Calculations on the band of the Ge-N stretch of NH2 bonded to Ge (mixed with the wag of NH2 bonded to Ge; the lower in wavenumber of 2 such; one mode per cell) at the reacting site after the step NH3(g) → NH2* + H* (at the two atoms of one dimer (bare Ge and bare Ge)) on Si(001)-2×1 with all other surface sites capped by H (2.4 nm² supercell) with DFT (PBEsol) (remark: not checked against measurements; the product may have lower forms) yield an infrared intensity I$_{⊥}$ (per cell, field perpendicular to the surface plane) of 51 km/mol.
Calculations on the band of the C-C stretch of CH3 bonded to C (mixed with the N-C stretch of CH3 bonded to N; 2 modes per cell) at the reacting site after the step O-H* + Hf(NEtMe)4 → O-Hf(NEtMe)3* + HNEtMe on Q³ α-cristobalite SiO$_{2}$(101) surface (4.9 SiOH nm⁻²) (1.6 nm² supercell) with r²SCAN+rVV10 (remark: not checked against measurements; the product may have lower forms) yield an infrared intensity I$_{⊥}$ (per cell, field perpendicular to the surface plane) of 94 km/mol.